With r2SCAN on HSE06 geometries, we obtain for a pair made of substitutional nitrogen on the oxygen site and substitutional arsenic on the silicon site (N_O–As_Si) in α-quartz SiO₂ [P3₂21, No. 154] (charge -1, spin 1/2, about C1 symmetry, nucleus: As with 1 N at 1.70 Å and 3 O at 1.80 to 1.95 Å, part of the defect and with the most spin) (remark: this charge is never the stable one; the isotropic part lacks core polarization; in a test radical the isotropic part was over 25% off the all-electron value) a ⁷⁵As isotropic hyperfine coupling constant a_iso of 3560 MHz and a ⁷⁵As anisotropic hyperfine constant b (A∥ = a + 2b) of 97.6 MHz.